Computed values

Li3 Na1 Po4 S4 Se4 (space group C222, No. 21) was studied in GGA-PBEsol, where its density equals 5.849 g/cm³, its mean distance to the nearest neighbour equals 2.773 Å, its lattice constant a equals 8.204 Å, its lattice constant b equals 11.21 Å, its lattice constant c equals 8.171 Å and its mean distance from Na to its 6 nearest neighbours equals 2.963 Å.
Within r²SCAN, Sc4Co3RuC8 (space group I-42m) is found to have a density of 5.517 g/cm³, a mean distance to the nearest neighbour of 1.760 Å, a lattice constant a of 4.797 Å, a lattice constant c of 14.49 Å, a mean distance from Ru to its 4 nearest neighbours of 2.071 Å and a mean distance from Co to its 4 nearest neighbours of 2.015 Å.
Ba3 Se3 Sr1 Te1 (space group Pmmm, No. 47) was studied in r²SCAN, where its density equals 4.836 g/cm³, its mean distance to the nearest neighbour equals 3.295 Å, its lattice constant a equals 4.721 Å, its lattice constant b equals 6.650 Å, its lattice constant c equals 9.452 Å and its mean distance from Ba to its 6 nearest neighbours equals 3.346 Å.
Within GGA-PBEsol, Pd2 Se3 Sn2 Te5 (space group P1, No. 1) is found to have a density of 6.990 g/cm³, a mean distance to the nearest neighbour of 2.679 Å, a lattice constant a of 6.563 Å, a lattice constant b of 6.776 Å, a lattice constant c of 7.099 Å and a mean distance from Se to its 2 nearest neighbours of 2.634 Å.
Within r²SCAN, Al3 O1 S2 Y9 (space group P-3m1, No. 164) is found to have a density of 4.289 g/cm³, a mean distance to the nearest neighbour of 2.659 Å, a lattice constant a of 7.060 Å, a lattice constant c of 8.623 Å, a mean distance from O to its 6 nearest neighbours of 2.366 Å and a mean distance from S to its 6 nearest neighbours of 2.559 Å.
Ba1 S2 Sr2 Te1 (space group Cc, No. 9) was studied in HSE, where its density equals 4.263 g/cm³, its mean distance to the nearest neighbour equals 3.065 Å, its lattice constant a equals 7.842 Å, its lattice constant b equals 13.62 Å, its lattice constant c equals 7.806 Å and its β of the conventional cell equals 109.5 °.
Ag1 Br6 Cu1 Ir1 (space group R3, No. 146) was studied in r²SCAN+D3(BJ), where its density equals 6.199 g/cm³, its mean distance to the nearest neighbour equals 2.538 Å, its lattice constant a equals 6.617 Å, its lattice constant c equals 17.87 Å, its mean distance from Ag to its 6 nearest neighbours equals 2.797 Å and its mean distance from Cu to its 6 nearest neighbours equals 2.620 Å.
Within HSE, Ir4P3N5 (space group P1) is found to have a density of 11.54 g/cm³, a mean distance to the nearest neighbour of 1.778 Å, a lattice constant a of 5.132 Å, a lattice constant b of 5.246 Å, a lattice constant c of 5.259 Å and a mean distance from N to its nearest neighbour of 1.577 Å.
CuNiCo6Al4 (space group I4/mmm) was studied in GGA-PBEsol, where its density equals 7.304 g/cm³, its mean distance to the nearest neighbour equals 2.423 Å, its lattice constant a equals 3.993 Å, its lattice constant c equals 16.65 Å, its mean distance from Cu to its 8 nearest neighbours equals 2.406 Å and its mean distance from Ni to its 8 nearest neighbours equals 2.406 Å.
Al3 In1 Ir4 Rh4 Zn4 (space group P-42m, No. 111) was studied in r²SCAN, where its density equals 12.34 g/cm³, its mean distance to the nearest neighbour equals 2.586 Å, its lattice constant a equals 6.015 Å, its lattice constant c equals 6.092 Å, its mean distance from Al to its 8 nearest neighbours equals 2.591 Å and its mean distance from In to its 8 nearest neighbours equals 2.670 Å.
Within HSE, Rb2SrSn2S4 (space group C2/m) is found to have a density of 3.716 g/cm³, a mean distance to the nearest neighbour of 2.758 Å, a lattice constant a of 17.84 Å, a lattice constant b of 4.131 Å, a lattice constant c of 8.488 Å and a β of the conventional cell of 116.9 °.
Within r²SCAN+D3(BJ), Se8 Sn1 V3 (space group P-3m1, No. 164) is found to have a density of 5.716 g/cm³, a mean distance to the nearest neighbour of 2.535 Å, a lattice constant a of 7.140 Å, a lattice constant c of 5.944 Å, a mean distance from Sn to its 6 nearest neighbours of 2.660 Å and a mean distance from V to its 6 nearest neighbours of 2.525 Å.
C1 Ge1 Si5 Sn1 (space group P222, No. 16) was studied in r²SCAN, where its density equals 3.760 g/cm³, its mean distance to the nearest neighbour equals 2.175 Å, its lattice constant a equals 5.268 Å, its lattice constant b equals 5.355 Å, its lattice constant c equals 5.382 Å and its mean distance from Ge to its 4 nearest neighbours equals 2.400 Å.
Ba1 O6 Ru1 Sb2 Sr2 (space group P3m1, No. 156) was studied in r²SCAN, where its density equals 6.528 g/cm³, its mean distance to the nearest neighbour equals 2.208 Å, its lattice constant a equals 5.709 Å, its lattice constant c equals 6.788 Å, its mean distance from Ba to its 6 nearest neighbours equals 2.826 Å and its mean distance from Sr to its 6 nearest neighbours equals 2.728 Å.
Hf1 Ni3 Zr1 (space group Cmc2_1, No. 36) was studied in r²SCAN, where its density equals 9.871 g/cm³, its mean distance to the nearest neighbour equals 2.445 Å, its lattice constant a equals 4.937 Å, its lattice constant b equals 8.508 Å, its lattice constant c equals 7.142 Å and its mean distance from Zr to its 15 nearest neighbours equals 2.964 Å.
Within GGA-PBEsol, As1 Au3 K1 Na2 P1 (space group R3m, No. 160) is found to have a density of 7.041 g/cm³, a mean distance to the nearest neighbour of 2.696 Å, a lattice constant a of 5.776 Å, a lattice constant c of 19.15 Å, a mean distance from As to its 3 nearest neighbours of 2.530 Å and a mean distance from P to its 3 nearest neighbours of 2.398 Å.
Within GGA-PBEsol, Bi2 La3 Li3 Sb2 (space group I-4, No. 82) is found to have a density of 7.330 g/cm³, a mean distance to the nearest neighbour of 2.844 Å, a lattice constant a of 9.987 Å, a lattice constant c of 9.986 Å, a mean distance from Bi to its 3 nearest neighbours of 2.780 Å and a mean distance from Sb to its 3 nearest neighbours of 2.758 Å.
Ga1 Hf4 Sb2 Zr2 (space group Amm2, No. 38) was studied in r²SCAN, where its density equals 10.44 g/cm³, its mean distance to the nearest neighbour equals 2.842 Å, its lattice constant a equals 3.908 Å, its lattice constant b equals 13.04 Å, its lattice constant c equals 7.549 Å and its mean distance from Hf to its 11 nearest neighbours equals 3.108 Å.
Ag1 Ga1 P2 S2 Se4 (space group C2, No. 5) was studied in HSE06+D3, where its density equals 4.454 g/cm³, its mean distance to the nearest neighbour equals 2.221 Å, its lattice constant a equals 6.241 Å, its lattice constant b equals 10.89 Å, its lattice constant c equals 7.086 Å and its β of the conventional cell equals 106.3 °.
Within r²SCAN, Ir6 Sc1 V1 (space group P4/mmm, No. 123) is found to have a density of 17.87 g/cm³, a mean distance to the nearest neighbour of 2.681 Å, a mean distance from V to its 12 nearest neighbours of 2.702 Å and a mean distance from Sc to its 12 nearest neighbours of 2.774 Å.
Ge6 S4 Se1 Sn2 Te3 (space group Cm, No. 8) was studied in GGA-PBEsol, where its density equals 5.656 g/cm³, its mean distance to the nearest neighbour equals 2.701 Å, its lattice constant a equals 26.86 Å, its lattice constant b equals 4.000 Å, its lattice constant c equals 6.931 Å and its β of the conventional cell equals 94.92 °.
Sr2CuO3 (space group Immm) was studied in r²SCAN, where its density equals 5.455 g/cm³, its mean distance to the nearest neighbour equals 2.140 Å and its mean distance from Sr to its 7 nearest neighbours equals 2.597 Å.
Nb3 Pt4 Si4 Ta1 (space group Pm, No. 6) was studied in r²SCAN, where its density equals 12.34 g/cm³, its mean distance to the nearest neighbour equals 2.482 Å, its lattice constant a equals 6.457 Å, its lattice constant b equals 3.816 Å, its lattice constant c equals 7.387 Å and its β of the conventional cell equals 90.03 °.
Within r²SCAN, Ag7 In2 Sn1 (space group Cm, No. 8) is found to have a density of 9.680 g/cm³, a mean distance to the nearest neighbour of 2.919 Å, a lattice constant a of 15.27 Å, a lattice constant b of 4.237 Å, a lattice constant c of 5.979 Å and a β of the conventional cell of 101.9 °.
Be8 O1 Se7 (space group P3m1, No. 156) was studied in r²SCAN, where its density equals 4.235 g/cm³, its mean distance to the nearest neighbour equals 2.052 Å, its lattice constant a equals 7.082 Å, its lattice constant c equals 5.786 Å, its mean distance from O to its 4 nearest neighbours equals 1.780 Å and its mean distance from Se to its 4 nearest neighbours equals 2.237 Å.
Within GGA-PBEsol, Co2 Fe4 Ti7 (space group C2/m, No. 12) is found to have a density of 6.598 g/cm³, a mean distance to the nearest neighbour of 2.465 Å, a lattice constant a of 8.460 Å, a lattice constant b of 4.796 Å, a lattice constant c of 8.861 Å and a β of the conventional cell of 108.8 °.
Al1 Ga3 O12 Y4 (space group P-1, No. 2) was studied in HSE, where its density equals 6.045 g/cm³, its mean distance to the nearest neighbour equals 2.004 Å, its lattice constant a equals 5.229 Å, its lattice constant b equals 5.488 Å, its lattice constant c equals 7.501 Å and its mean distance from Ga to its 6 nearest neighbours equals 1.987 Å.
Within r²SCAN, Au1 Pt4 Sc1 (space group F-43m, No. 216) is found to have a density of 16.59 g/cm³, a mean distance to the nearest neighbour of 2.772 Å, a lattice constant a of 7.425 Å and a mean distance from Pt to its 6 nearest neighbours of 2.625 Å.
Within HSE, Ca1 Cu2 O2 (space group I4_1/amd, No. 141) is found to have a density of 4.950 g/cm³, a mean distance to the nearest neighbour of 1.936 Å, a lattice constant a of 5.300 Å, a lattice constant c of 9.515 Å and a mean distance from Ca to its 6 nearest neighbours of 2.526 Å.
Nb1 Ni2 (space group P6_3/mmc, No. 194) was studied in GGA-PBEsol, where its density equals 9.327 g/cm³, its mean distance to the nearest neighbour equals 2.471 Å, its lattice constant a equals 4.738 Å, its lattice constant c equals 7.703 Å and its mean distance from Ni to its 6 nearest neighbours equals 2.370 Å.
Dy1 Mg3 Si2 Y2 Zn1 (space group Amm2, No. 38) was studied in GGA-PBEsol, where its density equals 4.682 g/cm³, its mean distance to the nearest neighbour equals 2.832 Å, its lattice constant a equals 4.322 Å, its lattice constant b equals 12.33 Å, its lattice constant c equals 7.119 Å and its mean distance from Y to its 15 nearest neighbours equals 3.323 Å.
Within r²SCAN+D3(BJ), Bi3 O4 S8 Sc5 (space group Imm2, No. 44) is found to have a density of 5.172 g/cm³, a mean distance to the nearest neighbour of 2.345 Å, a lattice constant a of 5.287 Å, a lattice constant b of 5.334 Å, a lattice constant c of 26.69 Å and a mean distance from Bi to its 4 nearest neighbours of 2.436 Å.